First-principles data

r2SCAN predicts that CoIr5 (Cmmm) has a shear modulus of 204 GPa, a Young's modulus of 510 GPa, a Poisson ratio of 0.25, a density of 20.5 g/cm³, a hydrostatic bulk modulus of 337 GPa and a universal anisotropy index of 0.24.